Calculated properties

HSE06 run on HZO (HfZrO4) (Pc), lanthanum replacing hafnium paired with magnesium replacing hafnium (La_Hf–Mg_Hf), polar orthorhombic phase, Hf and Zr in alternate (001) planes, charge 0, spin 1/2, about C1 symmetry, nucleus: Zr with 7 O at 2.04 to 2.30 Å, 2.1 Å from the atom with the most spin (remark: a lower, rearranged state exists; the isotropic part is numerically unsure by about 3 MHz; the isotropic part lacks core polarization) finished: isotropic hyperfine parameter a for zirconium-91 = 9.15 MHz
PBEsol on HSE06 geometries run on monoclinic zirconia, aluminum replacing zirconium paired with a vacancy on the oxygen sublattice (Al_Zr–V_O), charge +2, spin 1/2, on the O site with 3 Zr at a mean 2.09 Å, about C1 symmetry, nucleus: Zr with 6 O at 2.02 to 2.22 Å, 2.15 Å from the atom with the most spin (remark: the isotropic part is numerically unsure by about 3 MHz; the isotropic part lacks core polarization) finished: isotropic hyperfine parameter a for zirconium-91 = 10.8 MHz